Formula, Symmetry, Functional, Remark, "Energy of mixing ΔE_mix (reference states: InOF and LuOF, both in space group P21/c) [meV/atom]"
triclinic Lu3InO4F4, #1, LDA, doubtful: it includes the strain energy of another functional's geometry, 15.37